DFT results

at 0 K, r²SCAN gives SrVSbO6 (space group P312) a largest component of the clamped Pockels tensor of 7.05 pm/V, a constant-strain EO figure of merit n³r in the most favorable direction of 76.6 pm/V and a max. n³r^S/ε (ε parallel to the field) of 3.49 pm/V.